DFT results

Q: What does DFT (PBEsol) give for AgGaSe2 (space group P-4m2)?
A: The shear modulus (Hill average) is 18.06 GPa, the Young's modulus (Hill average) is 49.35 GPa, the elastic constant C11 is 89.43 GPa, the elastic constant C12 is 35.92 GPa, the elastic constant C13 is 55.03 GPa and the elastic constant C33 is 86.64 GPa.